When the recoil ejection of SiF3 from the surface of Si0.5Ge0.5(100)-(2×1), with one H on each dimer atom, then modified (H replaced by F: 4.9 per nm²) (kick along the outward normal to the group SiF3 as a whole, which has 1 Si-Ge bond to the surface and whose Si lies 0.89 Å below the highest atom, 1.22 nm² cell at 0 K, one trajectory after a recoil of 4.057 eV) is calculated with r2SCAN molecular dynamics, the E_kin,⊥(SiF₃) at t = 17.8 fs is 3.42 eV, the E_kin,⊥(SiF₃) at t = 37.3 fs is 2.45 eV, the E_kin,⊥(SiF₃) at t = 59.8 fs is 1.57 eV, the E_kin,⊥(SiF₃) at t = 91.3 fs is 0.83 eV and the E_kin,⊥(SiF₃) at t = 133.3 fs is 0.46 eV.